When the aqueous [RuO4]⁻ ion (tetrahedral, doublet) is calculated with ωB97M-V/SMD//B3LYP-D4 with no outer waters, the IAO charge on Ru is 1.95 e, the avg. O(oxo) IAO charge is -0.74 e and the Nα − Nβ on Ru is 0.53.